At the PBEsol level, a neutral Au vacancy (site 1 of 4) in MgAu8Ga2 in P-1 (33-atom cell, from the pure elements) shows a defect formation energy of 0.45 eV.
At the r²SCAN level, a neutral Ga antisite on the Pd site in rhombohedral YRh2PdGa4 in #166 (32-atom simulation cell, with respect to the elemental phases) shows a defect formation energy of 2.10 eV.
According to r2SCAN+D3(BJ), the neutral H interstitial in rhombohedral Y2GeCl2 in #166 (35-atom simulation cell, with respect to the elemental phases) has a defect formation energy of 0.38 eV.
At the HSE06 level, the neutral C interstitial in hexagonal AgCu6In in #187 (24-atom simulation cell, with respect to the elemental phases) (remark: doubtful: it includes the strain energy of another functional's geometry) shows a defect formation energy of 3.73 eV.
At the r2SCAN+rVV10 level, a neutral Co-on-Al antisite (next to 8 Ru) in Ru7CoAl8 in Cmmm (32-atom cell, from the pure elements) shows a defect formation energy of 1.85 eV.
At the LDA level, a neutral S interstitial in HfSnPt2S8 in P1 (24-atom cell, from the pure elements) (remark: doubtful: it includes the strain energy of another functional's geometry) shows a defect formation energy of 0.50 eV.
At the r²SCAN level, a neutral Ru antisite on the Hf site (13-fold site) in hexagonal Hf6RuIn2 in #189 (27-atom simulation cell, with respect to the elemental phases) shows a defect formation energy of 0.47 eV.
According to rev-vdW-DF2, a neutral C vacancy defect in orthorhombic Sc4CSe3 in #65 (32-atom simulation cell, with respect to the elemental phases) (remark: doubtful: it includes the strain energy of another functional's geometry) has a defect formation energy of 2.01 eV.
At the PBEsol level, a neutral W antisite on the Rh site (site 1 of 2) in tetragonal MgWRh6 in #123 (32-atom simulation cell, with respect to the elemental phases) shows a defect formation energy of 0.64 eV.
According to SOGGA, a neutral Ge vacancy (site 2 of 5) in Ge5Si5C2 in P1 (48-atom cell, from the pure elements) (remark: doubtful: it includes the strain energy of another functional's geometry) has a defect formation energy of 0.87 eV.
According to HSE06, a neutral S vacancy (site 1 of 2) in Sc4S3 in Cmmm (28-atom cell, Sc-rich) (remark: doubtful: it includes the strain energy of another functional's geometry) has a defect formation energy of 0.72 eV.
According to BLYP, the neutral O interstitial in cubic Li3Tl in #225 (supercell of 32 atoms, under lithium-rich conditions) (remark: doubtful: it includes the strain energy of another functional's geometry) has a defect formation energy of -3.94 eV.